Computed values

Compound & Space group & System & Functional & Remark & ²⁹Si principal hyperfine coupling constant (smallest in magnitude) [MHz] & ²⁹Si hyperfine parameter A$_{2}$ (principal values ordered by magnitude) [MHz] & ²⁹Si principal hyperfine coupling constant of largest magnitude [MHz] \\
\hline
diamond cubic Si & Fd-3m & Au on Si's site next to interstitial Fe, charge +1, spin 1, about Cs symmetry, nucleus: Si with 4 Si at 2.35 to 2.36 Å, 4.94 Å from the atom with the most spin & HSE06 & may be spin-contaminated; the isotropic part lacks core polarization & 8.46 & 8.61 & 14.3 \\